Relaxed structures from a DFT study of Ga on Si's site at the Frank partial of vacancy type in Si (Fd-3m)

They can include metastable forms and reference structures, such as a clean host or a free molecule. Learned potentials proposed many of the starting structures, and made any amorphous part.

The defect in the dipole's cell (GaSi615, net moment 1 μB), relaxed in r2SCAN:
616
Lattice="21.269 -20.057 -2.2998 19.0102 20.057 1.6686 0 0 15.3992" pbc="T T T"
Si 31.858 -7.052 -0.556
Si 34.038 -6.054 -0.581
Si 34.046 -3.662 -0.604
Si 29.58 -3.167 -0.585
Si 36.278 -2.79 -0.615
Si 22.996 -13.385 -0.36
Si 23.027 -11.033 -0.365
Si 29.714 -10.596 -0.447
Si 25.255 -10.163 -0.395
Si 25.287 -7.806 -0.395
Si 20.741 -7.295 -0.359
Si 27.476 -6.807 -0.433
Si 20.736 -4.988 -0.356
Si 27.501 -4.435 -0.415
Si 22.939 -4.212 -0.367
Si 18.601 -1.136 -0.373
Si 18.436 -17.277 -0.335
Si 20.709 -16.524 -0.343
Si 20.741 -14.173 -0.339
Si 16.185 -13.32 -0.3
Si 16.2 -10.957 -0.293
Si 18.483 -10.339 -0.329
Si 18.5 -8.02 -0.338
Si 14.02 -6.878 -0.294
Si 14.037 -4.545 -0.331
Si 16.344 -4.169 -0.347
Si 22.787 -1.93 -0.31
Si 11.761 -9.71 -0.193
Si 11.73 -7.323 -0.162
Si 24.905 -1.109 -0.248
Si 24.889 1.156 -0.151
Si 7.359 -6.051 -0.083
Si 7.392 -3.633 -0.042
Si 9.662 -2.884 -0.047
Si 2.817 -0.381 0.045
Si 27.181 1.383 0.025
Si 7.312 0.44 0.131
Si 9.548 -0.347 0.242
Si 30.745 0.361 1.1
Si 32.979 -0.431 1.218
Si 30.739 -3.902 1.334
Si 32.915 -2.87 1.318
Si 13.181 -1.366 1.272
Si 39.703 -0.379 1.311
Si 37.457 0.395 1.29
Si 30.724 -6.328 1.377
Si 15.46 -1.137 1.428
Si 30.618 2.918 1.363
Si 32.889 3.656 1.369
Si 32.921 6.078 1.41
Si 26.37 -13.256 1.538
Si 26.398 -10.88 1.525
Si 28.578 -9.882 1.485
Si 28.615 -7.493 1.48
Si 24.125 -7.138 1.537
Si 26.313 -3.859 1.532
Si 15.436 1.128 1.525
Si 28.554 7.368 1.492
Si 28.522 9.752 1.522
Si 21.86 -17.286 1.58
Si 24.118 -16.489 1.571
Si 17.318 -14.123 1.617
Si 24.141 -14.126 1.562
Si 19.596 -13.422 1.591
Si 19.624 -11.083 1.591
Si 21.878 -10.315 1.564
Si 15.11 -10.094 1.64
Si 21.898 -7.983 1.562
Si 15.108 -7.749 1.625
Si 17.399 -7.241 1.59
Si 17.421 -4.943 1.578
Si 24.125 -4.81 1.552
Si 19.641 -4.225 1.571
Si 12.967 -3.653 1.593
Si 19.624 -1.919 1.555
Si 21.771 -1.149 1.611
Si 17.544 1.95 1.598
Si 26.253 4.572 1.647
Si 26.268 6.907 1.613
Si 21.801 10.36 1.65
Si 24.082 10.982 1.616
Si 24.095 13.343 1.626
Si 12.836 -10.645 1.713
Si 26.086 -1.568 1.697
Si 21.726 1.152 1.664
Si 17.361 4.228 1.676
Si 23.952 4.189 1.655
Si 12.775 4.421 1.737
Si 19.561 5.007 1.665
Si 19.549 7.313 1.674
Si 14.993 7.807 1.713
Si 21.787 8.041 1.653
Si 15.023 10.166 1.716
Si 17.251 11.042 1.687
Si 17.28 13.395 1.685
Si 19.535 14.187 1.664
Si 19.562 16.538 1.672
Si 21.836 17.292 1.663
Si 8.414 -6.993 1.826
Si 10.659 -6.367 1.788
Si 10.663 -3.948 1.836
Si 23.874 1.916 1.757
Si 12.802 6.799 1.753
Si 10.565 10.6 1.767
Si 3.976 -3.55 1.913
Si 6.247 -2.8 1.9
Si 3.994 2.801 1.946
Si 10.693 3.146 1.932
Si 6.23 3.661 1.936
Si 6.24 6.055 1.91
Si 8.419 7.056 1.877
Si 6.194 -0.387 2.03
Si 27.7 0.139 2.024
Si 3.956 0.408 1.983
Si 10.568 0.68 2.224
Si 29.722 -0.672 2.963
Si 12.61 -0.117 3.141
Si 34.049 -3.654 3.245
Si 29.592 -3.142 3.246
Si 36.282 -2.789 3.235
Si 36.322 -0.394 3.205
Si 34.088 0.404 3.165
Si 31.864 -7.058 3.299
Si 34.04 -6.05 3.267
Si 34.03 2.82 3.28
Si 36.299 3.569 3.267
Si 29.622 3.975 3.336
Si 29.716 -10.597 3.404
Si 27.48 -6.794 3.416
Si 27.511 -4.416 3.431
Si 16.46 -1.9 3.37
Si 14.228 1.584 3.446
Si 29.624 6.397 3.386
Si 31.868 7.022 3.352
Si 18.437 -17.276 3.518
Si 20.71 -16.523 3.508
Si 20.74 -14.173 3.512
Si 22.997 -13.383 3.49
Si 23.028 -11.031 3.485
Si 18.48 -10.341 3.521
Si 25.257 -10.159 3.455
Si 18.497 -8.023 3.512
Si 25.29 -7.8 3.454
Si 20.736 -7.298 3.491
Si 20.729 -4.992 3.494
Si 14.037 -4.546 3.518
Si 16.343 -4.169 3.502
Si 22.929 -4.215 3.485
Si 22.76 -1.936 3.547
Si 18.604 -1.136 3.469
Si 18.556 1.164 3.522
Si 25.177 7.775 3.543
Si 25.173 10.119 3.533
Si 27.445 10.677 3.463
Si 16.184 -13.322 3.551
Si 16.198 -10.96 3.557
Si 14.019 -6.88 3.556
Si 24.867 -1.11 3.613
Si 20.701 1.936 3.579
Si 27.319 3.68 3.575
Si 13.976 3.869 3.636
Si 20.655 4.242 3.585
Si 16.165 4.82 3.611
Si 22.871 4.962 3.579
Si 16.161 7.147 3.63
Si 22.89 7.261 3.573
Si 18.387 7.996 3.604
Si 18.403 10.328 3.606
Si 13.883 10.883 3.648
Si 20.657 11.1 3.58
Si 13.909 13.259 3.64
Si 20.682 13.439 3.584
Si 16.135 14.136 3.614
Si 22.959 14.143 3.559
Si 16.155 16.499 3.609
Si 18.413 17.3 3.6
Si 11.76 -9.714 3.656
Si 11.73 -7.326 3.687
Si 24.84 1.155 3.718
Si 11.667 7.493 3.69
Si 11.703 9.883 3.686
Si 7.358 -6.049 3.766
Si 7.391 -3.632 3.808
Si 9.662 -2.884 3.803
Si 9.56 6.324 3.8
Si 2.818 -0.381 3.897
Si 0.57 0.393 3.876
Si 27.115 1.389 3.887
Si 7.366 2.876 3.864
Si 9.548 3.893 3.851
Si 7.311 0.44 3.982
Si 9.548 -0.347 4.092
Si 30.74 0.365 4.931
Si 13.186 -1.366 5.122
Si 32.971 -0.427 5.062
Si 37.453 0.396 5.144
Si 30.723 -6.321 5.222
Si 30.735 -3.888 5.176
Si 32.914 -2.866 5.167
Si 39.7 -0.379 5.162
Si 30.618 2.907 5.22
Si 32.887 3.655 5.222
Si 28.578 -9.879 5.334
Si 28.616 -7.489 5.328
Si 15.466 -1.137 5.277
Si 32.92 6.075 5.261
Si 28.554 7.354 5.336
Si 21.858 -17.287 5.431
Si 24.118 -16.489 5.422
Si 24.141 -14.126 5.412
Si 19.594 -13.423 5.441
Si 26.37 -13.256 5.387
Si 19.622 -11.084 5.441
Si 26.398 -10.879 5.374
Si 21.877 -10.316 5.414
Si 21.897 -7.983 5.411
Si 17.396 -7.243 5.44
Si 24.123 -7.138 5.386
Si 17.418 -4.945 5.428
Si 24.122 -4.81 5.4
Si 19.636 -4.227 5.422
Si 26.31 -3.858 5.377
Si 12.968 -3.653 5.442
Si 19.607 -1.921 5.407
Si 15.44 1.128 5.373
Si 17.55 1.949 5.446
Si 28.522 9.743 5.368
Si 17.316 -14.125 5.468
Si 15.108 -10.096 5.49
Si 15.106 -7.751 5.475
Si 26.068 -1.57 5.546
Si 21.748 -1.148 5.465
Si 21.696 1.152 5.521
Si 17.361 4.227 5.525
Si 23.946 4.191 5.506
Si 26.25 4.573 5.497
Si 19.561 5.005 5.515
Si 26.265 6.907 5.463
Si 19.549 7.312 5.524
Si 21.787 8.04 5.502
Si 21.801 10.359 5.499
Si 17.252 11.042 5.537
Si 24.081 10.982 5.465
Si 24.094 13.344 5.476
Si 17.281 13.395 5.536
Si 19.536 14.187 5.515
Si 19.563 16.538 5.523
Si 21.836 17.293 5.514
Si 12.834 -10.647 5.563
Si 10.659 -6.367 5.636
Si 23.834 1.921 5.617
Si 12.776 4.42 5.587
Si 12.803 6.798 5.602
Si 14.993 7.805 5.564
Si 15.025 10.165 5.567
Si 10.567 10.596 5.62
Si 8.414 -6.992 5.673
Si 10.663 -3.948 5.685
Si 8.42 7.055 5.728
Si 3.976 -3.551 5.763
Si 6.247 -2.8 5.751
Si 3.955 0.408 5.834
Si 3.993 2.801 5.796
Si 10.694 3.146 5.782
Si 6.229 3.661 5.786
Si 6.241 6.055 5.76
Si 6.194 -0.387 5.881
Si 27.681 0.134 5.865
Si 10.569 0.68 6.073
Si 29.715 -0.666 6.787
Si 12.613 -0.117 6.989
Si 34.072 0.403 7.02
Si 31.864 -7.058 7.143
Si 34.038 -6.048 7.115
Si 34.046 -3.652 7.096
Si 29.59 -3.137 7.09
Si 36.28 -2.788 7.085
Si 36.31 -0.394 7.057
Si 34.025 2.819 7.133
Si 36.296 3.568 7.118
Si 16.459 -1.9 7.225
Si 29.62 3.973 7.189
Si 29.621 6.395 7.236
Si 31.866 7.021 7.202
Si 22.996 -13.384 7.34
Si 23.028 -11.032 7.334
Si 29.716 -10.598 7.251
Si 25.257 -10.159 7.304
Si 25.29 -7.799 7.302
Si 20.735 -7.3 7.34
Si 27.48 -6.793 7.263
Si 20.727 -4.993 7.343
Si 27.51 -4.414 7.276
Si 22.926 -4.217 7.333
Si 18.602 -1.136 7.328
Si 14.232 1.584 7.294
Si 27.445 10.678 7.308
Si 18.431 -17.277 7.37
Si 20.707 -16.524 7.358
Si 20.739 -14.174 7.362
Si 16.181 -13.323 7.401
Si 16.197 -10.96 7.407
Si 18.479 -10.342 7.371
Si 18.496 -8.024 7.362
Si 14.02 -6.879 7.405
Si 14.037 -4.545 7.369
Si 16.343 -4.169 7.353
Si 22.743 -1.938 7.396
Si 18.547 1.164 7.379
Si 20.688 1.937 7.44
Si 27.317 3.679 7.423
Si 20.653 4.243 7.437
Si 22.869 4.964 7.431
Si 22.888 7.262 7.425
Si 25.176 7.776 7.392
Si 25.173 10.121 7.382
Si 20.657 11.099 7.43
Si 20.682 13.438 7.435
Si 22.959 14.143 7.41
Si 11.76 -9.711 7.505
Si 11.73 -7.324 7.536
Si 24.846 -1.112 7.457
Si 13.977 3.868 7.487
Si 16.166 4.819 7.461
Si 16.161 7.146 7.48
Si 11.668 7.49 7.54
Si 18.387 7.995 7.454
Si 11.706 9.879 7.537
Si 18.404 10.328 7.457
Si 13.884 10.885 7.497
Si 13.91 13.262 7.489
Si 16.136 14.136 7.464
Si 16.155 16.5 7.46
Si 18.413 17.3 7.451
Si 7.359 -6.051 7.616
Si 24.822 1.153 7.562
Si 7.392 -3.633 7.658
Si 9.662 -2.885 7.652
Si 2.815 -0.381 7.748
Si 0.565 0.393 7.728
Si 27.095 1.39 7.725
Si 7.366 2.876 7.714
Si 9.549 3.892 7.7
Si 9.561 6.322 7.65
Si 7.313 0.44 7.831
Si 9.549 -0.348 7.941
Si 30.7 0.357 8.773
Si 32.942 -0.427 8.918
Si 30.733 -3.898 9.019
Si 32.907 -2.867 9.018
Si 13.183 -1.366 8.972
Si 39.691 -0.379 9.015
Si 37.437 0.395 8.998
Si 30.723 -6.326 9.066
Si 15.462 -1.137 9.129
Si 30.608 2.908 9.078
Si 32.879 3.652 9.074
Si 32.916 6.074 9.112
Si 26.369 -13.256 9.236
Si 26.398 -10.88 9.223
Si 28.578 -9.881 9.181
Si 28.616 -7.492 9.174
Si 24.123 -7.139 9.234
Si 24.122 -4.812 9.247
Si 26.309 -3.859 9.223
Si 15.436 1.128 9.227
Si 28.551 7.368 9.179
Si 28.52 9.751 9.214
Si 21.859 -17.287 9.279
Si 24.118 -16.489 9.271
Si 17.314 -14.126 9.318
Si 24.141 -14.126 9.261
Si 19.592 -13.425 9.291
Si 19.622 -11.085 9.29
Si 21.876 -10.317 9.263
Si 15.11 -10.091 9.339
Si 21.897 -7.984 9.26
Si 15.108 -7.747 9.325
Si 17.398 -7.24 9.29
Si 17.42 -4.943 9.279
Si 19.639 -4.226 9.272
Si 12.967 -3.653 9.292
Si 19.615 -1.92 9.264
Si 21.758 -1.148 9.326
Si 17.545 1.949 9.302
Si 26.249 4.575 9.345
Si 26.265 6.91 9.311
Si 21.801 10.359 9.35
Si 24.082 10.982 9.316
Si 24.095 13.343 9.326
Si 12.837 -10.641 9.412
Si 26.05 -1.572 9.382
Si 21.701 1.152 9.375
Si 17.361 4.228 9.377
Si 23.947 4.19 9.356
Si 12.776 4.42 9.437
Si 19.56 5.006 9.367
Si 19.549 7.313 9.375
Si 14.993 7.806 9.413
Si 21.787 8.041 9.354
Si 15.024 10.165 9.416
Si 17.252 11.042 9.387
Si 17.28 13.395 9.386
Si 19.535 14.187 9.365
Si 19.562 16.538 9.373
Si 21.835 17.292 9.364
Si 8.414 -6.993 9.524
Si 10.659 -6.367 9.486
Si 10.663 -3.948 9.535
Si 23.841 1.919 9.473
Si 12.803 6.798 9.453
Si 10.568 10.595 9.466
Si 3.976 -3.551 9.613
Si 6.247 -2.801 9.6
Si 3.994 2.801 9.646
Si 10.694 3.145 9.632
Si 6.23 3.661 9.635
Si 6.241 6.055 9.609
Si 8.42 7.055 9.576
Si 6.195 -0.388 9.73
Si 27.662 0.127 9.688
Si 3.957 0.408 9.683
Si 10.568 0.68 9.923
Si 29.666 -0.69 10.62
Si 12.609 -0.118 10.84
Si 34.04 -3.655 10.946
Si 29.58 -3.145 10.922
Si 36.273 -2.788 10.936
Si 36.285 -0.394 10.912
Si 34.028 0.398 10.89
Si 31.858 -7.051 10.996
Si 34.035 -6.049 10.965
Si 34.01 2.818 10.991
Si 36.286 3.564 10.969
Si 29.62 4.015 11.037
Si 29.715 -10.596 11.101
Si 27.478 -6.801 11.109
Si 27.511 -4.426 11.119
Si 16.457 -1.9 11.075
Si 14.227 1.584 11.147
Si 29.617 6.42 11.077
Si 31.867 7.029 11.051
Si 18.433 -17.278 11.216
Si 20.708 -16.525 11.206
Si 20.739 -14.174 11.211
Si 22.995 -13.385 11.189
Si 16.188 -13.311 11.25
Si 23.027 -11.033 11.183
Si 18.484 -10.336 11.221
Si 25.256 -10.162 11.153
Si 18.501 -8.019 11.212
Si 25.289 -7.803 11.15
Si 20.74 -7.296 11.19
Si 20.733 -4.989 11.194
Si 14.037 -4.545 11.219
Si 16.344 -4.169 11.203
Si 22.935 -4.215 11.184
Si 18.601 -1.136 11.179
Si 18.551 1.164 11.231
Si 25.178 7.775 11.243
Si 25.174 10.12 11.233
Si 27.446 10.677 11.16
Si 16.204 -10.951 11.256
Si 14.02 -6.879 11.256
Si 22.768 -1.936 11.255
Si 24.878 -1.111 11.322
Si 20.693 1.937 11.294
Si 27.323 3.691 11.27
Si 13.976 3.868 11.337
Si 20.655 4.243 11.288
Si 16.165 4.82 11.312
Si 22.871 4.964 11.282
Si 16.161 7.147 11.33
Si 22.89 7.263 11.275
Si 18.387 7.996 11.305
Si 18.404 10.328 11.307
Si 13.882 10.885 11.346
Si 20.657 11.1 11.28
Si 13.907 13.262 11.338
Si 20.682 13.438 11.284
Si 16.133 14.137 11.315
Si 22.959 14.142 11.259
Si 16.152 16.502 11.311
Si 18.41 17.3 11.302
Si 11.761 -9.711 11.356
Si 11.73 -7.323 11.387
Si 24.845 1.156 11.415
Si 11.667 7.493 11.39
Si 11.703 9.883 11.387
Si 7.359 -6.051 11.466
Si 7.392 -3.633 11.508
Si 9.662 -2.884 11.502
Si 9.548 3.893 11.55
Si 9.561 6.323 11.5
Si 2.816 -0.381 11.596
Si 0.567 0.393 11.575
Si 27.124 1.396 11.566
Si 7.366 2.876 11.563
Si 7.312 0.44 11.681
Si 9.548 -0.347 11.791
Ga 30.628 0.45 12.583
Si 13.182 -1.366 12.823
Si 32.922 -0.459 12.807
Si 37.443 0.394 12.839
Si 30.713 -6.314 12.921
Si 30.72 -3.881 12.87
Si 32.909 -2.877 12.874
Si 39.694 -0.38 12.859
Si 30.595 2.978 12.928
Si 32.871 3.681 12.925
Si 28.577 -9.88 13.032
Si 28.612 -7.492 13.026
Si 15.46 -1.137 12.979
Si 32.927 6.09 12.961
Si 28.554 7.366 13.036
Si 21.859 -17.287 13.128
Si 24.118 -16.489 13.12
Si 24.141 -14.126 13.111
Si 19.595 -13.423 13.141
Si 26.369 -13.256 13.086
Si 19.624 -11.083 13.14
Si 26.397 -10.88 13.073
Si 21.878 -10.315 13.113
Si 21.9 -7.983 13.11
Si 17.4 -7.239 13.14
Si 24.128 -7.139 13.084
Si 17.422 -4.942 13.128
Si 24.129 -4.811 13.098
Si 19.641 -4.225 13.122
Si 26.324 -3.868 13.072
Si 12.967 -3.654 13.142
Si 19.616 -1.92 13.112
Si 15.436 1.128 13.077
Si 28.522 9.75 13.068
Si 17.317 -14.123 13.166
Si 15.112 -10.089 13.189
Si 15.11 -7.746 13.175
Si 26.122 -1.575 13.231
Si 21.76 -1.148 13.172
Si 21.713 1.153 13.226
Si 17.544 1.95 13.151
Si 17.361 4.228 13.226
Si 23.951 4.193 13.206
Si 26.255 4.573 13.197
Si 19.561 5.006 13.216
Si 26.268 6.908 13.163
Si 19.55 7.313 13.224
Si 21.788 8.041 13.204
Si 21.801 10.359 13.2
Si 17.251 11.043 13.236
Si 24.082 10.981 13.166
Si 24.095 13.343 13.176
Si 17.279 13.395 13.235
Si 19.535 14.187 13.214
Si 19.562 16.537 13.222
Si 21.835 17.292 13.213
Si 12.839 -10.638 13.264
Si 10.659 -6.367 13.337
Si 23.856 1.922 13.323
Si 12.775 4.421 13.287
Si 12.803 6.799 13.302
Si 14.993 7.807 13.263
Si 15.023 10.166 13.265
Si 10.564 10.6 13.318
Si 8.414 -6.993 13.375
Si 10.663 -3.948 13.385
Si 6.247 -2.801 13.45
Si 8.419 7.056 13.426
Si 3.976 -3.551 13.462
Si 27.763 0.133 13.533
Si 3.957 0.408 13.532
Si 3.994 2.801 13.495
Si 10.693 3.146 13.481
Si 6.23 3.661 13.485
Si 6.241 6.055 13.459
Si 6.195 -0.388 13.58
Si 10.567 0.681 13.773
Si 29.734 -0.743 14.593
Si 12.608 -0.117 14.69
Si 34.075 0.399 14.706
Si 36.314 -0.396 14.758
Si 34.021 2.819 14.821
Si 36.293 3.568 14.815
Si 16.458 -1.9 14.924
Si 29.625 4.02 14.89
Si 29.623 6.423 14.946
Si 31.871 7.033 14.902
Si 14.226 1.584 14.996
Si 27.446 10.677 15.012
Si 18.553 1.164 15.079
Si 20.696 1.937 15.139
Si 27.33 3.687 15.125
Si 20.656 4.243 15.137
Si 22.872 4.964 15.131
Si 22.89 7.263 15.125
Si 25.178 7.775 15.093
Si 25.174 10.12 15.083
Si 20.657 11.1 15.13
Si 20.682 13.438 15.134
Si 22.959 14.142 15.109
Si 18.41 17.3 15.15
Si 13.976 3.869 15.186
Si 16.165 4.82 15.161
Si 16.16 7.147 15.179
Si 11.667 7.493 15.24
Si 18.386 7.996 15.154
Si 11.703 9.883 15.236
Si 18.403 10.328 15.156
Si 13.882 10.885 15.196
Si 13.907 13.262 15.187
Si 16.134 14.136 15.163
Si 16.152 16.5 15.158
Si 9.56 6.324 15.35
Si 0.568 0.393 15.422
Si 7.366 2.876 15.413
Si 9.548 3.893 15.4
